Computed values

formula  symmetry  theory  result
cubic TaFe4Pt  No. 216  r2SCAN  bare intraband plasma frequency ħω_p 2.97 eV; quasi-static Q_LSPR (−ε1/ε2) at 633 nm 0.02; percentage of solar radiation absorbed by an opaque slab 38 %; visible light transmission (VLT) through a 10 nm film 17 %; ⟨ε2^inter⟩ (800–2500 nm) 61
tetragonal V5PdPt4  No. 123  r2SCAN  elastic stiffness constant C11 449 GPa; elastic stiffness constant C12 25.4 GPa; elastic stiffness constant C13 141 GPa; elastic stiffness constant C33 379 GPa; elastic stiffness constant C44 151 GPa; elastic stiffness constant C66 56.2 GPa
monoclinic Tl3Pb2PaS6  No. 12  r²SCAN+rVV10  electron occupation of the 6s subshell per thallium atom 1.9; Tl 6s-band center vs. VBM (occupied states) -3.90 eV; electron occupation of the 6p subshell per thallium atom 0.9; electron occupation of the 6s subshell per lead atom 1.9; Pb 6s-band center vs. VBM (occupied states) -6.39 eV; electron occupation of the 6p subshell per lead atom 1.5
orthorhombic BaCuBi2  No. 63  r²SCAN+rVV10  ⟨V_Bader⟩(Ba) 28.9 Å³; ⟨V_Bader⟩(Cu) 18.0 Å³; ⟨V_Bader⟩(Bi) 36.3 Å³
KPtPS4  I4/mcm  r²SCAN+rVV10  principal component of the electric field gradient at the sulfur site 16.0 ×10²¹ V/m²; (Vxx − Vyy)/Vzz at the S site 0.89; magnitude of the S quadrupole coupling constant 26.9 MHz; highest ν_NQR(S) 15.1 MHz
monoclinic RbSrTaS4  No. 11  HSE06  computed minimum direct energy gap 3.47 eV; bandgap calculated with spin–orbit coupling (SOC) 3.46 eV; computed lowest direct bandgap including spin-orbit interaction 3.47 eV
triclinic C15H14Cl2CuN6O2  No. 2  r²SCAN+rVV10  shortest C–H bond length 1.08 Å; nearest-neighbour spacing d(N–N) 1.30 Å; shortest O–N bond length 1.35 Å; shortest C–N bond length 1.36 Å; shortest Cu–N bond length 1.99 Å; shortest Cu–Cl bond length 2.27 Å
monoclinic InWO2  No. 12  r²SCAN+U  net magnetic moment μ 0.00 Bohr magnetons per atom
hexagonal Sm2Mn12P7  No. 174  r2SCAN  bulk modulus B0 89 GPa
triclinic Li2NpSnCl8  No. 2  r²SCAN+rVV10  formation energy -1.89 eV per atom
rhombohedral Ca2Rh3Zn  No. 166  r2SCAN  rigidity modulus 43.6 GPa; E-modulus 116 GPa; Poisson's coefficient ν 0.33; D_calc 7.13 g/cm3; inverse volume compressibility 115 GPa; elastic anisotropy index Aᵁ 0.41
tetragonal Sc4FeZn3  No. 123  r2SCAN  net magnetic moment μ 0.11 Bohr magnetons per atom
CrAl2  Cmcm  r2SCAN  ⟨ε2^inter⟩ (800–2500 nm) 22
Sr4ZnGa3  Imm2  r2SCAN  ħω_p 2.67 eV; root mean square (RMS) electron velocity on the Fermi surface 3.06 ×10⁵ m/s; resistivity–mean free path product (ρλ) 22.3 ×10⁻¹⁶ Ω m²; lowest plasma frequency ωp 1.96 eV; largest intraband plasma frequency 2.98 eV; product of bulk resistivity and mean free path (ρ0λ) along the optimal axis 18.0 ×10⁻¹⁶ Ω m²
NaCuSe3  C2/c  r2SCAN  interband part of Im ε(ω) at a photon energy of 0.5 eV 31; interband part of Im ε(ω) at a photon energy of 0.75 eV 26; interband part of Im ε(ω) at a photon energy of 1 eV 17; interband part of Im ε(ω) at a photon energy of 1.25 eV 14; interband part of Im ε(ω) at a photon energy of 1.5 eV 10; interband part of Im ε(ω) at a photon energy of 2 eV 6.5
triclinic KCu2TeCl8  No. 2  r²SCAN+rVV10 shifted to the HSE06 gap  refractive index n (λ → ∞) 2.32; ion-clamped dielectric constant 5.40; real refractive index (589 nm) 2.03; zero-frequency electronic birefringence Δn(0) 0.572; birefringence Δn at 589 nm 0.281; threshold energy for direct absorption of 1 per micrometer 0.90 eV
monoclinic Ba2Sr3Ga2  No. 12  r2SCAN  ħω_p 2.29 eV; root mean square (RMS) electron velocity on the Fermi surface 3.64 ×10⁵ m/s; resistivity–mean free path product (ρλ) 38.8 ×10⁻¹⁶ Ω m²; lowest plasma frequency ωp 0.95 eV; largest intraband plasma frequency 3.29 eV; product of bulk resistivity and mean free path (ρ0λ) along the optimal axis 20.6 ×10⁻¹⁶ Ω m²
orthorhombic Ba2Pd2Sn  No. 71  r2SCAN  electron occupation of the 5p subshell per tin atom 3.5; band center ε_5p − EF of occupied Sn states -1.98 eV
cubic ScNiRuGa  No. 216  r2SCAN  rigidity modulus 78.3 GPa; E-modulus 203 GPa; Poisson's coefficient ν 0.30; D_calc 8.08 g/cm3; inverse volume compressibility 167 GPa; elastic anisotropy index Aᵁ 0.08
rhombohedral Na4Mn3CrSe8  No. 166  r2SCAN  μ_0M_s 0.51 T; spin polarization of the density of states at the Fermi level 100 %
Ba4Cr2TaS9  P321  r2SCAN  bulk modulus B0 54 GPa
orthorhombic Y2NbRu3  No. 65  r2SCAN  wavelength of the dip in R(λ) 450 nm; R_min at the reflectivity dip 50 %
cubic potassium auride (KAu)  No. 221  r2SCAN  average volume per atom 30.2 A^3/atom
cubic Mn2RhSi  No. 216  r2SCAN  average volume per atom 13.2 A^3/atom
monoclinic Ca2PaIr2  No. 15  r2SCAN  Bader partial charge averaged over Ca sites 1.34 e; Bader partial charge averaged over Pa sites 1.13 e; Bader partial charge averaged over Ir sites -1.91 e
monoclinic Tl3PaPu2S6  No. 12  r²SCAN+rVV10  Fermi-level DOS projected onto Tl 6s orbitals (per eV per Tl atom) 0.003; Fermi-level DOS projected onto Tl 6p orbitals (per eV per Tl atom) 0.040; Fermi-level DOS projected onto Pa 6d orbitals (per eV per Pa atom) 0.054; Fermi-level DOS projected onto Pa 5f orbitals (per eV per Pa atom) 1.19; Fermi-level DOS projected onto Pu 6d orbitals (per eV per Pu atom) 0.051; Fermi-level DOS projected onto Pu 5f orbitals (per eV per Pu atom) 3.00
La2CoCu  Amm2  r2SCAN  principal component of the electric field gradient at the cobalt site 5.17 ×10²¹ V/m²; (Vxx − Vyy)/Vzz at the Co site 0.09; magnitude of the Co quadrupole coupling constant 52.5 MHz; highest ν_NQR(Co) 11.2 MHz; principal component of the electric field gradient at the copper site -5.76 ×10²¹ V/m²; (Vxx − Vyy)/Vzz at the Cu site 0.60
monoclinic Y2Ag3BiSe6  No. 12  r2SCAN  electron occupation of the 4p subshell per selenium atom 4.8; Se 4p-band center vs. VBM (occupied states) -2.68 eV
tetragonal CaSc4Pd5  No. 123  r2SCAN  lightness (L*) 73; a* 7; CIELAB b* (+ yellow, − blue) 16; chroma in the CIE L*a*b* colour space 17
rhombohedral TlAgGa2Cl8  No. 148  r²SCAN+rVV10 shifted to the HSE06 gap  refractive index n (λ → ∞) 1.84; ion-clamped dielectric constant 3.38; real refractive index (589 nm) 1.87; zero-frequency electronic birefringence Δn(0) 0.002; birefringence Δn at 589 nm 0.002; νd 36
tetragonal SrMgAu2In  No. 119  r2SCAN  lightness (L*) 87; a* 4; CIELAB b* (+ yellow, − blue) 13; chroma in the CIE L*a*b* colour space 14
BaBiO2F  P21/m  r2SCAN  m*_DOS (electrons) 1.6 m0; effective density of states at the conduction band edge at room temperature 5.1e+19 per cm³; energy separation to the next conduction band 1.13 eV; valence-band hole effective mass 1.7 m0; m*_DOS,h 1.6 m0; effective density of states in the valence band at room temperature 5.3e+19 per cm³